{"formula": "MnSn2SbO8", "sg": "Cmmm", "case": "neutral O vacancy (next to 1 Mn, 1 Sb and 1 Sn), 24-atom cell, from the pure elements", "xc": "r²SCAN", "E_f [eV]": 3.52}
{"formula": "tetragonal TaIrRhZn", "sg": "I-4m2", "case": "neutral Ta antisite on the Zn site (Ta_{Zn}), 32-site supercell, all Δμ = 0 relative to the elemental phases", "xc": "r²SCAN", "E_f [eV]": 0.95}
{"formula": "monoclinic YScTl2Te4", "sg": "P2/m", "case": "neutral Tl antisite on the Y site (Tl_{Y}), 32-site supercell, all Δμ = 0 relative to the elemental phases", "xc": "HSE", "remark": "doubtful: it includes the strain energy of another functional's geometry", "E_f [eV]": 4.67}
{"formula": "MnZnFe4O8", "sg": "F-43m", "case": "neutral Mn-on-Fe antisite, 28-atom cell, from the pure elements", "xc": "GGA-PBEsol", "E_f [eV]": -1.08}
{"formula": "trigonal EuAl2Ge2", "sg": "P-3m1", "case": "neutral Al antisite on the Eu site (Al_{Eu}), 30-site supercell, all Δμ = 0 relative to the elemental phases", "xc": "r²SCAN", "remark": "doubtful: it includes the strain energy of another functional's geometry", "E_f [eV]": 3.67}
{"formula": "rhombohedral Mg4Ta3MnN8", "sg": "R-3m", "case": "neutral Mg vacancy (V_{Mg}) (site 2 of 2), 32-site supercell, all Δμ = 0 relative to the elemental phases", "xc": "HSE", "remark": "doubtful: it includes the strain energy of another functional's geometry", "E_f [eV]": 1.81}
{"formula": "MgB2C2", "sg": "Pnnm", "case": "neutral C-on-B antisite, 60-atom cell, from the pure elements", "xc": "r²SCAN", "E_f [eV]": 1.76}
{"formula": "cubic LaCu5", "sg": "F-43m", "case": "neutral interstitial H (H_{i}), La-rich limit, 24-atom supercell", "xc": "HSE", "remark": "doubtful: it includes the strain energy of another functional's geometry", "E_f [eV]": 0.01}
{"formula": "tetragonal Pd6NiAg", "sg": "P4/mmm", "case": "neutral Ni antisite on the Pd site (Ni_{Pd}) (next to 2 Ag, 2 Ni and 8 Pd), 32-site supercell, all Δμ = 0 relative to the elemental phases", "xc": "r²SCAN", "remark": "doubtful: it includes the strain energy of another functional's geometry", "E_f [eV]": 0.10}
{"formula": "rhombohedral Ca3LaNi8", "sg": "R3m", "case": "neutral Ca vacancy (V_{Ca}) (next to 1 Ca, 3 La and 12 Ni), 36-site supercell, all Δμ = 0 relative to the elemental phases", "xc": "DFT-LDA", "remark": "doubtful: it includes the strain energy of another functional's geometry", "E_f [eV]": 0.87}
{"formula": "cubic Ba2TiTaO6", "sg": "Fm-3m", "case": "neutral Ba vacancy (V_{Ba}), 40-site supercell, all Δμ = 0 relative to the elemental phases", "xc": "GGA-PBEsol", "E_f [eV]": 3.44}
{"formula": "Ta2NbMoCo8", "sg": "P3m1", "case": "neutral Co vacancy (site 1 of 4), 36-atom cell, from the pure elements", "xc": "r²SCAN", "remark": "doubtful: it includes the strain energy of another functional's geometry", "E_f [eV]": 1.46}
{"formula": "NbWCN", "sg": "Cm", "case": "neutral O interstitial, 24-atom cell, from the pure elements", "xc": "HSE", "remark": "doubtful: it includes the strain energy of another functional's geometry", "E_f [eV]": 3.68}
{"formula": "YbRu2Si2", "sg": "I4/mmm", "case": "neutral Si vacancy, 25-atom cell, from the pure elements", "xc": "r²SCAN", "remark": "doubtful", "E_f [eV]": 4.65}
{"formula": "CrAuF6", "sg": "R-3", "case": "neutral Au vacancy, 32-atom cell, from the pure elements", "xc": "GGA-PBEsol", "E_f [eV]": -0.32}
{"formula": "monoclinic Hf3Cu6Ga5", "sg": "C2/m", "case": "neutral Hf vacancy (V_{Hf}) (17-fold site), 28-site supercell, all Δμ = 0 relative to the elemental phases", "xc": "mBEEF", "remark": "doubtful: it includes the strain energy of another functional's geometry", "E_f [eV]": 3.01}